Calculated properties

crystal  space group  system  functional  remark  result
gaseous RhF2Cl⁺  -  quartet, cation of: chlorodifluororhodium  ωB97M-V//ωB97X-D3(BJ)  the doublet is spin-contaminated, so the true gap may differ much  electronic energy difference E(doublet) − E(quartet) 0.28 eV
the aqueous half-reaction [MoOF3(OH)(H2O)]⁻ + e⁻ ⇌ [MoF3(OH)3]²⁻  -  -  PBE0-D3(BJ)/SMD//B3LYP-D4 with 12 explicit outer waters  the method's mean absolute error on like measurements is 0.19 V; a species may have a lower form  standard reduction potential vs. SHE -0.55 V
amorphous Al2O3 with 7.2 OH/nm²  -  reaction AcOH → OAc* + H* (by O-H scission; AcOH = acetic acid), 1.11 nm² periodic slab model  optB88-vdW//r2SCAN+rVV10  not checked against measurements; one patch of a glass that a learned potential made; the slab has a lower form  reaction energy to the adsorbed products relative to the separated reactants (annealed surface) -1.45 eV
two-atom system of uncharged Zr and La in free space  -  ΔE = E_pair − ΣE_atom, lowest electronic state identified  scalar-relativistic Hartree-Fock  not checked against measurements  energy relative to the separated atoms at R = 0.8 Å 643.7 eV; energy relative to the separated atoms at R = 0.9 Å 415.4 eV; energy relative to the separated atoms at R = 1 Å 276.9 eV; energy relative to the separated atoms at R = 1.1 Å 187.1 eV; energy relative to the separated atoms at R = 1.2 Å 126.7 eV; energy relative to the separated atoms at R = 1.3 Å 85.93 eV
amorphous 3:2:1 indium-gallium-zinc oxide  -  Ga atom (bonded to 4 O; to 5 O without the defect; 2.35 Å from the defect) at an O vacancy (charge 0; the missing O was bonded to 2 In and 1 Ga; nearest metals In at 1.7 Å, In at 1.8 Å, Ga at 2.4 Å, In at 3.0 Å and Ga at 3.4 Å)  LAK on r2SCAN geometries  such values missed their lab check; a learned potential made the glass  quadrupole interaction constant C_Q of the ⁷¹Ga nucleus -12.5 MHz
bare Ir(111)  -  Cl atom (in CH3Cl2Si; bonded to Si) of reacted SiMeCl3 (split into CH3Cl2Si (on Ir) and Cl (on Ir)), coverage 0.98 per nm²  r2SCAN+rVV10  other products may be lower  bonded Cl–Si distance 2.08 Å; z coordinate relative to the highest non-hydrogen atom of the slab without adsorbate 3.3 Å
GaInO4Zn  No. 160  substitutional Cr on the Ga site, ordered cell, 1 × 10²⁰ defects per cm³, each with charge +1 and 2 unpaired electrons, no phonon scattering by free carriers  HSE06 (partly with r2SCAN force constants) + T-matrix and Boltzmann transport  the same calculation in r2SCAN missed its lab check on dopants that give free carriers; the defect's scattering is probably a little low; leaves out scattering by the defect's spin or reorientation; the real, disordered material conducts heat much less well  mean defect-induced phonon scattering rate at 0.5 THz 0.0052 ns⁻¹; mean defect-induced phonon scattering rate at 1 THz 0.066 ns⁻¹; mean defect-induced phonon scattering rate at 1.5 THz 0.29 ns⁻¹; mean defect-induced phonon scattering rate at 2 THz 1.0 ns⁻¹; mean defect-induced phonon scattering rate at 3 THz 19 ns⁻¹; mean defect-induced phonon scattering rate at 4 THz 9.1 ns⁻¹
the reaction MoH2Cp2(g) → Mo(s) + 5 C2H2(g) + H2(g)  -  -  RPBE//rev-vdW-DF2  this method missed its lab check, putting depositions too far uphill  reaction energy (electronic) 9.56 eV; reaction Gibbs energy at 200 °C with all gaseous species at partial pressures of 1 bar 5.12 eV; reaction Gibbs energy at 300 °C with all gaseous species at partial pressures of 1 bar 4.29 eV; reaction Gibbs energy at 400 °C with all gaseous species at partial pressures of 1 bar 3.46 eV
reaction Rh(EtCp)(cod)(g) + 81/4 O2(g) → Rh(s) + 15 CO2(g) + 21/2 H2O(g)  -  cod: 1,5-cyclooctadiene  rev-vdW-DF2  this method missed its lab check, putting depositions too far uphill  reaction energy (electronic) -83.48 eV; reaction Gibbs energy at 200 °C with all gaseous species at partial pressures of 1 bar -85.79 eV; reaction Gibbs energy at 300 °C with all gaseous species at partial pressures of 1 bar -86.37 eV; reaction Gibbs energy at 400 °C with all gaseous species at partial pressures of 1 bar -86.95 eV
amorphous In-Zn oxide (In:Zn = 1:1)  -  In atom (bonded to 5 O; 2.64 Å from the defect) at interstitial H (charge +1; as a hydroxyl; nearest metals In at 2.6 Å, In at 2.6 Å, In at 2.7 Å, In at 2.8 Å and In at 2.8 Å)  HSE06 on r2SCAN geometries  such values missed their lab check, which had only other elements; a learned potential made the glass; includes a lasting rearrangement of the glass  ¹¹⁵In quadrupolar coupling constant C_Q -192 MHz
indium gallium oxide (amorphous, 1 In per 1 Ga)  -  O atom (bonded to 4 In; 2.77 Å from the defect) at an O vacancy holding two H (charge +2; as one H on metal and a hydroxyl; the missing O was bonded to 1 In and 2 Ga; nearest metals Ga at 1.6 Å, In at 2.1 Å, Ga at 2.7 Å, Ga at 3.0 Å and In at 3.2 Å)  r²SCAN  not checked against measurements; a learned potential made the glass; without the cell's charged background, about 0.2 eV higher per unit of positive charge; with the core hole its sign may differ  O 1s binding energy shift in the initial-state approximation, relative to the O mean in the pristine film -0.21 eV; defect-induced initial-state shift in the O 1s binding energy of the same atom 0.01 eV
amorphous Si3N4 with 4.3 F and 4.3 NH per nm²  -  reaction F* + RuO4 → RuO4F* (bound by one of its O in the place of that F), 1.16 nm² cell  rev-vdW-DF2//r2SCAN+rVV10  r2SCAN+rVV10 missed its lab check on barriers; a higher saddle may lie on the way; its edge-sharing tetrahedra may be unusually reactive; one patch of a glass that a learned potential made; the slab has a lower form  activation barrier relative to the adsorbed state 1.39 eV; ETS − E(separated reactants) 0.92 eV
the gas-phase reaction Al(dmap)I2 → Al(CH3N(CH2)CH2CH(CH3)O)I + HI  -  dmap: 1-dimethylamino-2-propoxide  r2SCAN+rVV10//PBE0-D3(BJ)  not checked against measurements  enthalpy change for the reaction at 298 K 277.5 kJ/mol
α-MoO3  -  interstitial K atom  DD-RSH-CAM  a lower state may be missing; the carriers may be the host's own; a further charge may be stable; this method missed its lab check  max. stable charge state q 1 e; lowest stable charge state 0.00 e
Bi adatom on freestanding O-doped divacancy graphene with 4 O atoms substituted at the vacancy edge  -  -  rev-vdW-DF2 on r2SCAN+rVV10 geometries  not checked against measurements; assumes that the spin changes freely  activation energy for penetration of the sheet from the site where it lands 1.97 eV
w-AlN  -  substitutional Li on the Al site adjacent to an interstitial H atom, lowest-energy configuration for each charge state  DD-r2SCAN  the spin is unsure; not checked against measurements  algebraically smallest eigenvalue of Pij, the elastic dipole tensor, in the +1 charge state with EF at the valence-band edge (positive if the crystal expands) 5.2 eV; elastic dipole tensor, middle principal component, q = +1, EF at VBM, positive if the defect expands the lattice 5.5 eV; most positive principal value of the elastic dipole tensor for charge state +1, Fermi level pinned at the VBM (positive for an expansive defect) 15.4 eV